First-principles data

* Al2Pt, (110) slab, about 8 Å thick, with In for the outermost Al: PBEsol mean distance to the nearest neighbour 2.532 Å, height between the outermost atoms 6.991 Å, distance from a replaced site to the nearest atom of the rest of the film 2.646 Å
* L12-ordered PtFe3, (111) surface, 8.6 Å film: PBE calculated band gap 0.00 eV
* Rh3Co2Ni [R32]: LDA calculated band gap 0.00 eV
* wurtzite MgTe, (11-20) surface, 16.0 Å film: r2SCAN ionization potential 6.19 eV
* Ni3Mn3AsP2 [No. 174]: PBEsol density of states within about 0.4 eV of the Fermi level 0.661 states/eV per atom, spin polarisation near the Fermi level -47.84 %, largest spin moment on one atom 2.331 μB
* SnSi2O6 [No. 5]: MACE-MPA-0 (machine-learned potential) volume 14.9 Å³ per atom
* Al4Cu [No. 12]: PBE shortest distance between two atoms 2.670 Å
* ordered InSe0.75S0.25 [No. 221]: PET-OMat-S (machine-learned potential) formation energy -0.42 eV per atom